## otherwise bare Si(001)-(2×1) strained −1.5% in plane, reaction GeH3* → GeH2* + H* (decomposition of an adsorbed fragment; the group's H moves to a surface Si atom that is three or more bonds from its site, and its Ge atom bonds to a surface Si atom that is bonded to its site) at the two atoms of one dimer (Si-GeH3 and Si-H), cell cross-section 2.29 nm² parallel to the surface
transition-state theory on r2SCAN+rVV10 results
remark: this method missed its lab check on barriers; a bare dimer is flat rather than buckled in some state; a lower path may exist; its electronic state is in doubt; other bonds change too; the path was followed in a higher electronic state
decadic logarithm of the kinetic constant for passing over the barrier, k in s⁻¹, at 400 °C: 6.5
decadic logarithm of the kinetic constant for passing over the barrier, k in s⁻¹, at 600 °C: 7.8
decadic logarithm of the kinetic constant for passing over the barrier, k in s⁻¹, at 800 °C: 8.7
decadic logarithm of the kinetic constant for passing over the barrier, k in s⁻¹, at 1000 °C: 9.2